Simulation summary

According to PBE+U, Eu2Fe12Co5 (R-3m) has a net magnetic moment of 1.3 μB per atom.